Calculations on interstitial S at the asymmetric 52.2° grain boundary (3 -4 0)/(2 -11 10) (Σ75) in bcc Mo (site ranked 85 of 93 from the most stable by a learned potential, 0.67 solute atoms per nm²) with RPBE (remark: not checked against measurements; the solute changed the boundary's structure) yield a solute segregation energy with respect to the most stable solute site in bulk Mo (negative for attraction) of 0.46 eV.